First-principles data

When [TaO(C6H4O2)(OH)3]²⁻ in aqueous solution (octahedral, singlet, ligand bound by 2 phenolic O; ligand, in any protonation state: catecholate) is calculated with ωB97M-V/SMD//B3LYP-D4 with no outer waters, the q_IAO(Ta) is 1.86 e, the summed intrinsic-atomic-orbital charge over the catecholate ligand is -1.34 e, the mean partial charge per coordinated hydroxide in the intrinsic atomic orbital basis is -0.54 e, the IAO charge on the oxo ligand is -0.89 e and the partial charge on the most positive H atom from intrinsic atomic orbital analysis is 0.390 e.